DFT results

Formula & Symmetry & System & Functional & Remark & Substitution energy [eV] \\
\hline
LaYNi$_4$Ga$_2$ & P$\bar{6}$m2, No. 187 & Co$_\text{Ni}$ center (next to 3 Ga, 1 La, 3 Ni and 3 Y), substituted fraction x = 1/16 & r2SCAN+rVV10 & - & 0.8 \\
TaWMoP$_3$ & R3, No. 146 & Zr$_\text{Ta}$ center, substituted fraction x = 1/4 & DFT-PBEsol & - & -0.6 \\
Ge2Sb2SeTe4 & Cm & Pb substituting for Sb (next to 2 Se and 4 Te), 1 in 8 & SOGGA11 & doubtful: it includes the strain energy of another functional's geometry & -0.5 \\
SbSeCl & - & I$_\text{Cl}$ center in a sheet, substituted fraction x = 1/12 & DFT-PBEsol & - & 0.4 \\
PtPd$_2$Al & Fmmm, No. 69 & Ni$_\text{Al}$ center, substituted fraction x = 1/8 & PET-OMat-S (machine-learned potential) & - & 3.0 \\
Hf$_2$S & P6$_3$/mmc, No. 194 & Y$_\text{Hf}$ center, substituted fraction x = 1/16 & SG4 & - & 0.2 \\
Pd6Cu2B & Fm-3m & Ag substituting for Pd, 1 in 24 & hybrid DFT (HSE06) & doubtful & 0.6 \\
Rh$_3$Cu & I4/mmm, No. 139 & Ag$_\text{Cu}$ center, substituted fraction x = 1/8 & DFT-PBEsol & - & 0.9 \\